[LAK] TiWC [Cm]: formation energy per atom = -0.5 eV atom⁻¹